ωB97M-V//r2SCAN+rVV10 with a CCSD(T) cluster correction predicts that the reaction Si3H8(g) + H* → Si2H5* + SiH4(g) (exchange with a surface group; the molecule's Si atom gives one of its own H atoms to the leaving group, and takes the surface's) at a surface Si atom on H-terminated Si(001)-(2×1) (slab model with a 2.36 nm² lateral cell) (remark: not checked against measurements) has an energy barrier measured from the adsorbed state of 1.77 eV, a TS energy vs. separated reactants of 1.18 eV, a reverse activation energy from the adsorbed products of 1.87 eV and an energetic span of the reaction path, desorption included (largest rise from any state to a later one) of 1.77 eV.